{"formula": "Ta2CrZn", "sg": "P4/mmm, No. 123", "xc": "AM05", "density of states N(E) averaged over approximately E_F ± 0.2 eV [states/eV per atom]": 0.447, "average Fermi velocity [10⁵ m/s]": 2.824}